Computed values

At the r2SCAN+rVV10 level, Ru3GaAs2 (ruthenium gallium arsenide) (space group P212121, orthorhombic) shows a volume per atom of 14.6 A^3/atom.
According to r²SCAN, Ba2PdSi (barium palladium silicide) (space group P21/m, monoclinic) has an incompressibility of 36 GPa.
According to G0W0 with the Wannier-Mott model (from r2SCAN), Al34(NH)4(NH2)N31 (space group Cm) (remark: with the binding by the Wannier-Mott model) has a calculated optical band gap (G0W0-BSE) of 5.46 eV and an energy of the lowest-lying direct excitonic state at the G₀W₀+BSE level of 5.51 eV.
According to r²SCAN, SiAs (space group P63/mmc) has a density of 3.57 g/cm³, a signed distance to the hull of all other phases (positive above) of 17 meV atom⁻¹ and an E_coh per atom of 3.87 eV atom⁻¹. Measurements on SiAs (C2/m) find a density of 3.76 g/cm³.